First-principles data

| Compound | Space group | System | Theory | Remark | Result |
|---|---|---|---|---|---|
| CsCl-type cobalt monosilicide | - | - | PET-OMat-S (machine-learned potential) | doubtful: the cell is unstable against strain in DFT | Voigt–Reuss–Hill shear modulus 37.06 GPa; E<sub>Hill</sub> 104.7 GPa; elastic stiffness c11 214.2 GPa; elastic stiffness c12 193.8 GPa; elastic stiffness c44 81.07 GPa; ν (Hill average) 0.413 |
| potassium silver iodide K<sub>2</sub>AgI<sub>3</sub> | P-3m1, #164 | - | PET-MAD-S 1.6 (machine-learned potential) | - | Voigt–Reuss–Hill shear modulus 4.96 GPa; E<sub>Hill</sub> 13.58 GPa; elastic stiffness c11 20.76 GPa; elastic stiffness c12 16.71 GPa; elastic stiffness c13 13.26 GPa; elastic stiffness c33 27.06 GPa |
| Co-Pt-Fe compound CoPtFe<sub>2</sub> | P2/m, #10 | - | MACE-MPA-0 (machine-learned potential) | - | Voigt–Reuss–Hill shear modulus 58.46 GPa; E<sub>Hill</sub> 159.1 GPa; ν (Hill average) 0.361; longitudinal wave velocity of the polycrystalline aggregate 4.777 km/s; aggregate shear-wave velocity V<sub>S</sub> 2.231 km/s; θ<sub>D</sub>^el 318.6 K |
| Cl<sub>6</sub>PRbTi<sub>2</sub> | P4/mmm, #123 | - | PET-OMat-S (machine-learned potential) | - | Voigt–Reuss–Hill shear modulus 17.79 GPa; E<sub>Hill</sub> 45.81 GPa; elastic stiffness c11 65.15 GPa; elastic stiffness c12 21.31 GPa; elastic stiffness c13 21.61 GPa; elastic stiffness c33 64.28 GPa |
| PbHg2SSe2 | P-3m1 | - | PET-OMAD-S (machine-learned potential) | - | Voigt–Reuss–Hill shear modulus 16.43 GPa; E<sub>Hill</sub> 45.41 GPa; elastic stiffness c11 85.07 GPa; elastic stiffness c12 54.78 GPa; elastic stiffness c13 52.15 GPa; elastic stiffness c33 86.38 GPa |
| In3PBi2 | P3m1 | - | PET-OMat-S (machine-learned potential) | - | Voigt–Reuss–Hill shear modulus 15.73 GPa; E<sub>Hill</sub> 40.86 GPa; elastic stiffness c11 57.95 GPa; elastic stiffness c12 23.99 GPa; elastic stiffness c13 18.02 GPa; elastic stiffness c33 68.72 GPa |
| La-Pd-Al compound LaPdAl<sub>3</sub> | I4mm, #107 | - | PET-MAD-S 1.6 (machine-learned potential) | - | Voigt–Reuss–Hill shear modulus 36.50 GPa; E<sub>Hill</sub> 94.50 GPa; elastic stiffness c11 125.5 GPa; elastic stiffness c12 34.40 GPa; elastic stiffness c13 64.20 GPa; elastic stiffness c33 117.1 GPa |
| NbAs | I41md | on the lattice of NbP | r2SCAN meta-GGA | - | Voigt–Reuss–Hill shear modulus 113.1 GPa; E<sub>Hill</sub> 296.0 GPa; elastic stiffness c11 403.0 GPa; elastic stiffness c12 229.8 GPa; elastic stiffness c13 192.0 GPa; elastic stiffness c33 316.0 GPa |
| Sc2AlGa3N6 | Cm | - | MACE-MPA-0 (machine-learned potential) | - | Voigt–Reuss–Hill shear modulus 85.20 GPa; E<sub>Hill</sub> 217.8 GPa; ν (Hill average) 0.279; longitudinal wave velocity of the polycrystalline aggregate 7.263 km/s; aggregate shear-wave velocity V<sub>S</sub> 4.025 km/s; θ<sub>D</sub>^el 604.1 K |
| fluorite-type PtGa2 | Fm-3m | - | PET-MAD-S 1.6 (machine-learned potential) | - | Voigt–Reuss–Hill shear modulus 9.05 GPa; E<sub>Hill</sub> 26.41 GPa; elastic stiffness c11 123.7 GPa; elastic stiffness c12 101.6 GPa; elastic stiffness c44 7.91 GPa |
| AlP | R-3m | - | PET-OMat-S+D3(BJ) (machine-learned potential) | - | Voigt–Reuss–Hill shear modulus 42.14 GPa; E<sub>Hill</sub> 107.2 GPa; elastic stiffness c11 139.7 GPa; elastic stiffness c12 52.52 GPa; elastic stiffness c13 38.01 GPa; elastic stiffness c33 168.0 GPa |
| Eu3CoO4 | Pm-3m | - | MACE-MPA-0 (machine-learned potential) | - | Voigt–Reuss–Hill shear modulus 62.26 GPa; E<sub>Hill</sub> 154.1 GPa; elastic stiffness c11 204.5 GPa; elastic stiffness c12 44.57 GPa; elastic stiffness c44 52.62 GPa; ν (Hill average) 0.238 |